Calculated properties

Within PBEsol, tetragonal Sr2TiMnO6 (P4/mmm) (+2.4% uniaxial strain along [110]) (remark: not the ground state; doubtful) is found to have a density of states within about 0.2 eV of the Fermi level of 0.115 states/eV per atom and a spin polarisation near the Fermi level of 95.84 %. cubic GdPtHgCd (F-43m) (+2.4% uniaxial strain along [111], other dimensions held) was studied in PBE, where its density of states within about 0.2 eV of the Fermi level equals 0.627 states/eV per atom, its mean Fermi velocity equals 6.283 10⁵ m/s, its spin polarisation near the Fermi level equals -3.90 %, its largest spin moment on one atom equals 6.971 μB, its energy relative to the unstrained cell equals 3.664 meV/atom and its uniaxial stress, positive in tension equals 2.140 GPa. cubic LuIn3 (Pm-3m) was studied in LDA, where its density of states within about 0.2 eV of the Fermi level equals 0.429 states/eV per atom. tetragonal Ba2BiNbO6 (P4/mmm) (at 12 GPa) was studied in PBE (remark: doubtful), where its density of states within about 0.2 eV of the Fermi level equals 0.140 states/eV per atom. Within PBE+D3(BJ), trigonal TaPtS2Se2 (P-3m1) (on the lattice of VPtS2Se2) is found to have a density of states within about 0.2 eV of the Fermi level of 0.353 states/eV per atom. tetragonal Sr2HfMnO6 (P4/mmm) (+2.4% biaxial strain in the (001) plane) was studied in PW91 (remark: not the ground state; doubtful), where its density of states within about 0.2 eV of the Fermi level equals 0.163 states/eV per atom and its spin polarisation near the Fermi level equals 93.55 %. tetragonal ZrTiNbN3 (I4mm) (+1% biaxial strain in the (001) plane, other dimensions held) was studied in LDA, where its density of states within about 0.2 eV of the Fermi level equals 0.446 states/eV per atom. cubic PtTl4 (Im-3m) (at 2 GPa) was studied in PBEsol, where its density of states within about 0.2 eV of the Fermi level equals 0.579 states/eV per atom. Within PBEsol, rhombohedral InAlCuO4 (R3m) is found to have a density of states within about 0.2 eV of the Fermi level of 0.412 states/eV per atom, a spin polarisation near the Fermi level of -80.96 % and a largest spin moment on one atom of 0.606 μB. tetragonal CuNi3Zn4 (I4/mmm) was studied in PBEsol, where its density of states within about 0.2 eV of the Fermi level equals 0.366 states/eV per atom. Within PW91, monoclinic Zr4PtZn (C2/m) (+2% biaxial strain in the (001) plane) is found to have a density of states within about 0.2 eV of the Fermi level of 0.766 states/eV per atom, an energy relative to the unstrained cell of 10.22 meV/atom and a mean in-plane stress, positive in tension of 3.808 GPa. hcp elemental ruthenium (at 6 GPa) was studied in r²SCAN, where its density of states within about 0.2 eV of the Fermi level equals 0.756 states/eV per atom and its mean Fermi velocity equals 6.921 10⁵ m/s. Within SCAN, orthorhombic ordered TiSi0.5Ge0.5 (Pmmm) (+3% biaxial strain in the (001) plane, other dimensions held) is found to have a density of states within about 0.2 eV of the Fermi level of 0.544 states/eV per atom. A 2D sheet of LaZrBr2 was studied in PBEsol, where its density of states within about 0.2 eV of the Fermi level equals 1.169 states/eV per atom. hexagonal Pd3Ru3GeSi2 (P-6) was studied in PBEsol, where its density of states within about 0.2 eV of the Fermi level equals 0.947 states/eV per atom, its spin polarisation near the Fermi level equals -0.75 % and its largest spin moment on one atom equals 0.076 μB. Within SCAN, tetragonal Th2BiN2 (I4/mmm) (at 4 GPa) is found to have a density of states within about 0.2 eV of the Fermi level of 0.181 states/eV per atom. monoclinic AgInCuSn (Pm) was studied in PBEsol, where its density of states within about 0.2 eV of the Fermi level equals 0.337 states/eV per atom. tetragonal Sn2Cu (I4/mmm) was studied in PBE, where its density of states within about 0.2 eV of the Fermi level equals 0.417 states/eV per atom. hexagonal Sb2Te was studied in PBEsol (remark: doubtful), where its density of states within about 0.2 eV of the Fermi level equals 0.082 states/eV per atom. CdI2-type platinum(IV) selenide (-1% biaxial strain in the (0001) plane) was studied in LDA, where its density of states within about 0.2 eV of the Fermi level equals 0.267 states/eV per atom. orthorhombic LaZn2 (Imma) (+1.6% biaxial strain in the (001) plane, other dimensions held) was studied in r²SCAN, where its density of states within about 0.2 eV of the Fermi level equals 0.824 states/eV per atom, its energy relative to the unstrained cell equals 4.039 meV/atom and its mean in-plane stress, positive in tension equals 2.078 GPa. Within WC, hexagonal NbZrN2 (P-6m2) is found to have a density of states within about 0.2 eV of the Fermi level of 0.373 states/eV per atom. Within r²SCAN, tetragonal GeY2O4 (I4/mmm) is found to have a density of states within about 0.2 eV of the Fermi level of 0.262 states/eV per atom. Within PBEsol, tetragonal La2RuAlO6 (I4/m) (+0.5% biaxial strain in the (001) plane) is found to have a density of states within about 0.2 eV of the Fermi level of 0.428 states/eV per atom, a spin polarisation near the Fermi level of -84.35 %, a largest spin moment on one atom of 0.540 μB, an energy relative to the unstrained cell of 0.581 meV/atom and a mean in-plane stress, positive in tension of 1.623 GPa. hcp titanium (+1.5% uniaxial strain along [1-100]) was studied in LDA, where its density of states within about 0.2 eV of the Fermi level equals 1.076 states/eV per atom, its energy relative to the unstrained cell equals 1.022 meV/atom and its uniaxial stress, positive in tension equals 1.328 GPa. rhombohedral ZnSnS2 (R-3m) was studied in WC (remark: doubtful), where its density of states within about 0.2 eV of the Fermi level equals 0.074 states/eV per atom. delta-hafnium(III) nitride was studied in rev-vdW-DF2, where its density of states within about 0.2 eV of the Fermi level equals 0.306 states/eV per atom and its mean Fermi velocity equals 10.83 10⁵ m/s. Within LAK, orthorhombic WTiO4 (Cmmm) is found to have a density of states within about 0.2 eV of the Fermi level of 0.588 states/eV per atom. Within BLYP, tetragonal Ag3CuNi2Sn2 (P-4m2) (-0.8% biaxial strain in the (001) plane) (remark: doubtful: it relaxed to a cell whose proportions differ from the given one's by over 8%) is found to have a density of states within about 0.2 eV of the Fermi level of 0.540 states/eV per atom, an energy relative to the unstrained cell of 0.409 meV/atom and a mean in-plane stress, positive in tension of -0.223 GPa. KCo2SbAs (I4mm) (-2.25% uniaxial strain along [001]) was studied in PBE+rVV10L, where its density of states within about 0.2 eV of the Fermi level equals 0.448 states/eV per atom. Within LDA, Mg2PtPd (Fm-3m) (+1% uniaxial strain along [111]) is found to have a density of states within about 0.2 eV of the Fermi level of 0.356 states/eV per atom and a mean Fermi velocity of 7.931 10⁵ m/s. Within LDA, Co2NiCu (R3m) is found to have a density of states within about 0.2 eV of the Fermi level of 0.876 states/eV per atom, a mean Fermi velocity of 3.281 10⁵ m/s, a spin polarisation near the Fermi level of -59.98 % and a largest spin moment on one atom of 1.644 μB.